Computed values

Q: What does GGA-PBEsol give for a neutral vacancy on the titanium sublattice in TiCrAl6 intermetallic (P4/mmm, No. 123) (32-atom host supercell)?
A: The electronic density of states near the Fermi level (within about 0.4 eV) is 0.497 states/eV per atom, the spin polarization ratio near the Fermi energy is 14.54 %, the cell spin magnetic moment is 5.709 μ_B and the maximum spin magnetic moment on a single atom is 1.742 μ_B.